DFT results

| Formula | Symmetry | Method | Heat of formation [eV atom⁻¹] |
|---|---|---|---|
| Al2AgRuTi2 | P-6m2, no. 187 | PBEsol | -0.38 |
| stannite HgCu2SiTe4 | I-42m, no. 121 | LDA | -0.07 |
| SrLi2SiO4 | I-42m, no. 121 | MACE-MPA-0 (machine-learned potential) | -2.80 |
| Sn2PbHgTe4 | P2/m, no. 10 | PET-OMAD-S (machine-learned potential) | -0.25 |